DFT results

* ZrOsIrAl (space group F-43m): r2SCAN magnetization M 0.00 μ_B/atom
* Bi$_{2}$GeS$_{4}$ (space group R$\bar{3}$m): r2SCAN+D4 magnetization M 0.00 μ_B/atom